DFT results

| formula | case | method | total magnetic moment in charge state +2 [μ_B] | total magnetic moment in charge state +1 [μ_B] | total magnetic moment in charge state 0 [μ_B] | total magnetic moment in charge state -2 [μ_B] |
|---|---|---|---|---|---|---|
| w-AlN | O-C pair (ON–CN) | HSE06 | 2 | 1 | 0 | 0 |